At the r2SCAN level, MoB₂O₆ (Pmn2₁) shows a formation energy of -2.30 eV/atom.
At the PBE level, cadmium telluride (I4/mmm) shows a density of 4.46 g/cm³, an energy above competing phases of 130 meV/atom and a cohesive energy of 1.92 eV/atom. Measurements on CdTe (cubic, F-43m) find a density of 5.87 g/cm³ (300 K). Measurements on CdTe (β, F-43m) find a cohesive energy of 2.08 eV per atom (298 K).